DFT-PBEsol run on TaWMo in Fmm2, (100) surface, 6.4 Å film finished: surface energy per unit area = 3.87 J m-2
r2SCAN+SOC run on PdPtGeSi in Pmc2₁, (010) face, t_film = 18.3 Å finished: E_vac − EF = 4.23 eV
PET-OMat-S+D3(BJ) (machine-learned potential) run on ordered BiSbSe₁.₅Te₁.₅ in R3m, substitutional As on the Te site (As_Te) (site 2 of 3), on 1 of 12 sublattice sites finished: substitution energy E_sub = 0.63 eV
PET-MAD-S 1.6 (machine-learned potential) run on GaAu in Pnma, (001) face, t_film = 6.3 Å finished: surface energy per unit area = 0.85 J m-2
DFT-PBEsol run on Ni₂B in I4/mcm finished: electronic density of states near the Fermi level (within about 0.2 eV) = 0.602 states/eV per atom
rev-vdW-DF2 run on ordered MoTaS₃.₅Se₀.₅ in P3m1, neutral missing Mo atom (v_Mo) (site 1 of 2), 36-site supercell finished: electronic density of states near the Fermi level (within about 0.4 eV) = 0.398 states/eV per atom
DFT (LDA) run on CuAl in R-3m (remark: doubtful: it includes the strain energy of another functional's geometry) finished: enthalpy of formation = -0.11 eV atom⁻¹ [experiment: CuAl (η2, C2/m): formation enthalpy -39.9 kJ/mol, or -0.207 eV/atom]
DFT (LDA) run on WS2 in P63/mmc, neutral H interstitial, 24-atom cell, S-rich (remark: doubtful: it includes the strain energy of another functional's geometry) finished: E_f = 1.44 eV
DFT-PBEsol run on In₃NPSb in P3m1 finished: enthalpy of formation = 0.14 eV atom⁻¹
DFT-r2SCAN run on Al₆NbTi in Cmmm, substitutional Sn on the Al site (Sn_Al) (site 2 of 3), 16.7% Sn-doped finished: electronic density of states near the Fermi level (within about 0.4 eV) = 0.231 states/eV per atom
DFT-PBEsol run on MgLa₃, (111)-oriented film, thickness: approx. 9 Å finished: E_vac − EF = 3.10 eV
DFT (LDA) run on ordered Sc₀.₇₅Al₀.₁₂₅In₀.₁₂₅N in Pm finished: reciprocal of the direction-averaged inverse hole effective mass = 0.605 mₑ
WC run on Co2FeSi in Fm-3m, (110) surface, 7.8 Å film (remark: doubtful: it includes the strain energy of another functional's geometry) finished: surface energy per unit area = 2.17 J m-2
DFT-PBEsol run on ordered In₀.₅Al₀.₅P₀.₅Sb₀.₅ in R3m finished: volume per atom = 27.0 Å³/atom
DFT (LDA) run on In3PAs2 in Imm2, (010) surface, 6.3 Å film finished: ionization potential (IP) = 5.20 eV
DFT-PBEsol run on MoTiBa₂O₆ in P4/mmm, neutral missing O atom (v_O) (next to 1 Mo and 1 Ti), 30-site supercell finished: average outward relaxation of the first-neighbor shell around the defect = 0.060 Å, largest host-atom relaxation distance = 0.129 Å
SCAN run on MgSiO₃ in R32, substitutional Sn on the Si site (Sn_Si), on 1 of 8 sublattice sites finished: calculated max. energy gap near EF = 4.489 eV, calculated energy gap between occupied and unoccupied states = 4.489 eV [experiment: undoped MgSiO3 (enstatite, Pbca): band gap 8.8 eV (300 K, normal-incidence specular reflectance)]
DFT-PBEsol run on WTiGe₂Si₂ in F222, (110) face, t_film = 4.1 Å finished: surface energy per unit area = 1.96 J m-2
MS2 run on hexagonal WSi₂, (0001) face, t_film = 11.0 Å (remark: doubtful: it includes the strain energy of another functional's geometry) finished: surface energy per unit area = 2.23 J m-2
DFT-PBEsol run on Sc4InN5 in R-3m, neutral Sc vacancy (site 2 of 2), 30-atom cell finished: calculated max. energy gap near EF = 1.113 eV, calculated energy gap between occupied and unoccupied states = 0.000 eV
PBE0@PBE run on ordered Ge₀.₅Si₀.₅O₂ in Cmmm finished: calculated max. energy gap near EF = 5.405 eV, calculated energy gap between occupied and unoccupied states = 5.405 eV
EAM (force field) run on Mo₂W in P3̄m1, (101̄0) face, t_film = 7.7 Å finished: surface energy per unit area = 2.56 J m-2
GLLB-SC run on GaSc₂N₃ in P3̄m1, (101̄0) face, t_film = 10.8 Å finished: calculated band gap = 2.60 eV
DFT-PBE run on SiO2 in Imma, neutral O vacancy (site 2 of 3), 36-atom cell, O-rich finished: E_f = 5.34 eV